Calculated properties

DFT (PBEsol) run on lanthanum rhodium silicide LaRh2Si2 (#139) finished: net magnetic moment = 0.00 μB/atom
r2SCAN+rVV10 run on aluminum niobium oxide AlNbO4 (#60) finished: net magnetic moment = 0.00 μB/atom